Calculated properties

compound  space group  system  method  result  measured
Zr2VMn3  P63/mmc  -  r²SCAN  K0 77 GPa  -
R-diniobium pentoxide  -  spin-paired calculation  r²SCAN  formation energy per atom -2.88 eV atom⁻¹  Nb2O5 (phase not stated): formation enthalpy = -1940 kJ/mol (298 K)
Zn2GaO2(AsO4)  Cmcm  -  r²SCAN+rVV10  volume per atom 10.8 A^3/atom  -
CaBe4CN2  P4/mmm  -  HSE06  calculated min. direct gap 2.21 eV  -
VSbF8  P-1  -  r²SCAN+rVV10  calculated energy band gap 1.49 eV  -
SrMn2P2  Pnma  -  HSE06  calculated min. direct gap 1.88 eV  -
hexagonal Mn5Si3  -  -  r²SCAN  crystallographic density Dx 5.89 g/cc; decomposition energy (negative if stable) -60 meV/atom; crystal binding energy relative to isolated atoms 4.15 eV atom⁻¹; density of states at the Fermi level 0.35 per eV per atom  density = 6.02 g/cm³ (X-ray)
CuSc2O4  P4/mmm  -  r²SCAN  net magnetization 0.00 Bohr magnetons per atom  -
AuCrS2  P63/mmc  -  HSE06  formation energy per atom -0.76 eV atom⁻¹  -
chalcopyrite copper aluminum selenide  I-42d  -  r²SCAN+rVV10  K0 75 GPa  bulk modulus = 84 GPa (chalcopyrite)
Ta4N  Fddd  spin-paired calculation  r²SCAN  crystallographic density Dx 15.85 g/cc; crystal binding energy relative to isolated atoms 7.95 eV atom⁻¹; density of states at the Fermi level 0.513 per eV per atom  -
FeOs4Al3  P4/mmm  -  r²SCAN  net magnetization 0.00 Bohr magnetons per atom  -